Calculated properties

With r²SCAN, we obtain for Al<sub>2</sub>Zn<sub>10</sub>La (space group Fmmm, orthorhombic) a states at the Fermi level of 0.26 per eV per atom.

With r²SCAN, we obtain for BaAu3Zn2 (space group Cmcm) a states at the Fermi level of 0.36 per eV per atom.

Calculations on Pd5Au2In (space group I4/mmm) with r²SCAN yield a states at the Fermi level of 0.51 per eV per atom.

Calculations on Ir<sub>2</sub>HfSi<sub>2</sub> (space group P4/nmm, tetragonal) with r²SCAN yield a states at the Fermi level of 0.46 per eV per atom.

Calculations on PtRhLa (space group Imma, orthorhombic) with r²SCAN yield a states at the Fermi level of 0.65 per eV per atom.

Calculations on SrCa3Ga2 (space group Pmc21) with r²SCAN yield a states at the Fermi level of 0.77 per eV per atom.

Calculations on Sc<sub>8</sub>SiAs<sub>3</sub>Te<sub>4</sub> (space group R-3m, rhombohedral) with r²SCAN yield a states at the Fermi level of 0.42 per eV per atom.

With r²SCAN, we obtain for SnZn<sub>6</sub>Ca<sub>2</sub> (space group P-3m1, trigonal) a states at the Fermi level of 0.32 per eV per atom.